With ωB97X-D3(BJ), we obtain for gaseous C2H5F (name: fluoroethane) a length of the C–H bond of 1.093 Å, a distance between the C atoms of 1.511 Å and a length of the C–F bond of 1.395 Å. With ωB97X-D3(BJ), we obtain for gaseous pyrrolidine a length of the C–H bond of 1.102 Å, a carbon-carbon bond distance of 1.549 Å, a length of the C–N bond of 1.467 Å and a length of the N–H bond of 1.015 Å. With ωB97X-D3(BJ), we obtain for gaseous dioxane⁺ (doublet, cation of: 1,4-dioxane) a length of the C–H bond of 1.101 Å, a carbon-carbon bond distance of 1.602 Å and a length of the C–O bond of 1.386 Å. Calculations on gaseous CH2=C=CH2⁺ (doublet, cation of: allene) with ωB97X-D3(BJ) yield a length of the C–H bond of 1.092 Å and a carbon-carbon bond distance of 1.313 Å.